Computed values

r²SCAN+rVV10 gives BePO3F (space group P2221) a formation energy of -2.78 eV per atom.
r²SCAN+rVV10 predicts that Tl5In3Se8 (space group P-42m) has a formation energy of -0.59 eV per atom.